Calculated properties

Calculations on an O atom (bonded to 2 In and 1 Ga; 3.60 Å from the defect) at interstitial H (charge +1; as a hydroxyl; nearest metals Zn at 2.3 Å, Ga at 2.4 Å, Zn at 2.8 Å, In at 3.0 Å and Ga at 3.1 Å) in amorphous InGaZnO4 with r²SCAN (remark: not checked against measurements; a learned potential made the glass; the structure isn't a minimum in HSE06; includes a lasting rearrangement of the glass; without the cell's charged background, about 0.2 eV higher per unit of positive charge; with the core hole its sign may differ) yield an O 1s binding energy shift without final-state effects, relative to the O average in the defect-free film of -0.04 eV and a change in the atom's initial-state O 1s binding energy on introducing the defect of 0.12 eV.